Simulation summary

* In_3 cluster adsorbed on a freestanding MoS2 monolayer with a top-side S vacancy concentration of 1/16, lowest form found, unreacted with the surface: r²SCAN+rVV10 (remark: this method missed its lab check; a much lower form may have been missed; the flat form isn't level) per-atom atomization energy of the supported cluster, to free atoms and the bare surface 2.38 eV